Simulation summary

Bi2CuO4 [P4/ncc]; PBE0 (remark: not the ground state); calculated largest energy gap near the Fermi level: 3.239 eV; calculated energy separation between the highest filled and lowest empty states: 3.239 eV; largest local spin magnetic moment μ_spin: 0.712 μ_B; vs experiment: band gap = 1.7 eV, ordered moment = 0.63 μB (for Cu, very low temperature)
Ti2Si3C5 [Imm2], neutral H interstitial defect (H_i), 50-atom supercell; mTASK; calculated largest energy gap near the Fermi level: 1.417 eV; calculated energy separation between the highest filled and lowest empty states: 0.000 eV